DFT results

crystal & space group & method & D_calc [g cm⁻³] & formation energy ΔE_cp relative to the most competing phases [meV atom⁻¹] & cohesive energy per atom [eV/atom] & density of states at the Fermi level [per eV per atom] \\
\hline
orthorhombic Fe2Ir & #63 & r2SCAN meta-GGA & 12.90 & 20 & 5.64 & 0.41 \\
trigonal Fe2Ni & #164 & r2SCAN meta-GGA & 8.18 & 103 & 4.64 & 0.96 \\
orthorhombic Ir2InB2 & #65 & r2SCAN meta-GGA & 14.03 & 363 & 5.69 & 0.27 \\
hexagonal HfNbInC & #186 & r2SCAN meta-GGA & 9.99 & 2 & 6.38 & 0.28 \\